TASK predicts that N_O accompanied by added F near the interface of an a-SiO$_2$ layer on a-InGaZnO$_4$ (model #2) (6.4 Å into the amorphous InGaZnO4 from interface 1) (remark: one site in one model; one charge is only metastable; the glass itself may hold the carrier; includes a wider rearrangement of the stack; the same calculation in HSE06 missed its lab check) has an E$_t$ − E$_v$ (+2/+1), a-InGaZnO$_4$ of -0.18 eV.